DFT results

When an O atom (bonded to 1 In and 3 Zn; 3.38 Å from the defect) at interstitial H (charge +1; as a hydroxyl; nearest metals In at 2.6 Å, In at 2.7 Å, Zn at 3.0 Å, Zn at 3.6 Å and Zn at 3.8 Å) in amorphous InGaZnO4 of low density (4.75 g/cm³) is calculated with LAK on r2SCAN geometries (remark: such values missed their lab check; a learned potential made the glass), the ¹⁷O QCC (C_Q) is -3.14 MHz.